When BaPtAl2 [R-3m] is calculated with HSE12s, the calculated band gap is 0.00 eV.
We ran PET-OMat-S (machine-learned potential) on Ba2SeTe [R-3m, rhombohedral] and found that its volume is 40.8 Å³/atom.
We ran LDA on TiNi2Si2 [I4/mmm] and found that its ΔH_f is -0.73 eV per atom.
We ran PBEsol on CuAg2C3N3S3 [Cm, monoclinic] ((001) in-plane biaxial strain of +2.4%) and found that its total energy per atom referenced to zero strain is 3.546 meV atom⁻¹ and its avg. in-plane stress (+ = tension) is 1.161 GPa.